Crystal & Space group & Theory & Bulk modulus K [GPa] \\
\hline
Sc6Ir2O & P21/c & r²SCAN & 96 \\
LiCa₂AlAs₂Se & P2/m & r²SCAN & 54 \\
TlFe(CO₃)(SeO₃) & R3 & r2SCAN+U+rVV10 & 51 \\
Ti2MoTe2S4 & R-3m & r²SCAN & 30 \\
intermetallic Ni₂₄Ir₅ & I4̄3m & r²SCAN & 233 \\
intermetallic Ti₁₅W₁₇ & Fm3̄m & r²SCAN & 207 \\
LiSn₄Se₄S₄ & F4̄3m & r²SCAN & 45 \\
Dy₁₅H₄O₁₅F₁₁ & Cm & r²SCAN & 145 \\
BaIn₂Te₄ (barium indium telluride) & Cccm & r2SCAN+rVV10 & 24 \\
Cs2PdTe2 & C2/m & r2SCAN+rVV10 & 25 \\
KCu₃Ni₃Sc(P₂O₇)₄ & P2 & r2SCAN+U & 124 \\
Tc₅Si₃ (technetium silicide) & I4/mcm & r²SCAN & 282 \\
MgCd₂Se₃ (magnesium cadmium selenide) & Cmc2₁ & r2SCAN+rVV10 & 53 \\
Nd₄Si₂PO₈Cl & P2₁/m & r²SCAN & 86 \\
Al2(TeO3)3 & P63/m & r2SCAN+rVV10 & 46 \\
RbNaSm2O4 & P63/mmc & r²SCAN & 82 \\